Simulation summary

formula; symmetry; system; method; volume [Å³ per atom]
BeGa2O4 (beryllium gallium oxide); P21/m; biaxially strained by +2.4% in the (001) plane; DFT-r2SCAN; 11
Sr3ZrSn2O9 (strontium zirconium tin oxide); Cmmm; -; PET-OMAD-S (machine-learned potential); 14